Computed values

MnP-type NiSi (Pnma), (100) facet, t_film = 5.2 Å
functional: DFT-PBE
mean distance to the nearest neighbour: 2.280 Å
distance between the film's outermost nuclei: 4.223 Å
shortest distance between two atoms: 2.266 Å

GeSiO4 (P21)
functional: DFT-PBE
remark: doubtful
mean distance to the nearest neighbour: 1.673 Å

CsBiF6 (R-3), (11-20) facet, t_film = 4.1 Å
functional: DFT-PBE
mean distance to the nearest neighbour: 2.158 Å
distance between the film's outermost nuclei: 2.874 Å
shortest distance between two atoms: 2.034 Å

Bi2InSbTe6 (Cm), two-dimensional crystal, N = 2 layers
functional: r2SCAN+D3(BJ)
mean distance to the nearest neighbour: 2.998 Å
height between the outermost atoms: 17.82 Å
mean spacing of the layers: 10.39 Å

Si2CGe (Pmn21), (100) facet, t_film = 3.4 Å
functional: DFT-PBE
mean distance to the nearest neighbour: 1.939 Å
distance between the film's outermost nuclei: 3.046 Å
shortest distance between two atoms: 1.784 Å

TaGeSi (P3212), (0001) surface, 6.6 Å film
functional: DFT-PBEsol
mean distance to the nearest neighbour: 2.617 Å
distance between the film's outermost nuclei: 4.759 Å
shortest distance between two atoms: 2.530 Å

YNiSi3 (Cmmm), (100) facet, t_film = 3.9 Å
functional: DFT-PBEsol
mean distance to the nearest neighbour: 2.398 Å
distance between the film's outermost nuclei: 2.170 Å
shortest distance between two atoms: 2.236 Å

InGaS3 (R32), (10-10) surface, 3.7 Å film
functional: DFT-PBEsol
mean distance to the nearest neighbour: 2.359 Å
distance between the film's outermost nuclei: 2.801 Å
shortest distance between two atoms: 2.273 Å

HgCdS2 (P63mc), (10-10) facet, t_film = 3.6 Å
functional: DFT-PBEsol
mean distance to the nearest neighbour: 2.449 Å
distance between the film's outermost nuclei: 2.391 Å
shortest distance between two atoms: 2.447 Å

WRuO4, (100) surface slab, ~10 Å slab cut parallel to {110} of the tetragonal parent structure, with S occupying the outermost O sites
functional: DFT-PBE
mean distance to the nearest neighbour: 1.982 Å
height between the outermost atoms: 10.79 Å
distance from a replaced site to the nearest atom of the rest of the film: 2.220 Å

VNbS4 (Cmmm), (010) facet, t_film = 16.6 Å
functional: DFT-PBEsol
mean distance to the nearest neighbour: 2.303 Å
distance between the film's outermost nuclei: 16.18 Å
shortest distance between two atoms: 2.170 Å

CoNiGeSi (Pmc21), (010) surface, 5.8 Å film
functional: DFT-PBEsol
mean distance to the nearest neighbour: 2.244 Å
distance between the film's outermost nuclei: 4.508 Å
shortest distance between two atoms: 2.212 Å

β-Sn3N4, (0001) facet, t_film = 6.9 Å
functional: DFT-PBEsol
mean distance to the nearest neighbour: 2.062 Å
distance between the film's outermost nuclei: 7.355 Å
shortest distance between two atoms: 2.045 Å

ZnCl2 (P42/nmc), two-dimensional crystal, N = 5 layers
functional: PBE+D3(BJ)
mean distance to the nearest neighbour: 2.287 Å
height between the outermost atoms: 24.31 Å
mean spacing of the layers: 5.388 Å

Si2N2O (Cmc21), (010) surface, 8.3 Å film
functional: DFT-PBE
mean distance to the nearest neighbour: 1.663 Å
distance between the film's outermost nuclei: 7.017 Å
shortest distance between two atoms: 1.619 Å

Sn2S3Se (P21/m), two-dimensional crystal, 1 ML
functional: r2SCAN+D3(BJ)
mean distance to the nearest neighbour: 2.588 Å
height between the outermost atoms: 3.363 Å
lattice constant a: 3.701 Å
lattice constant b: 12.79 Å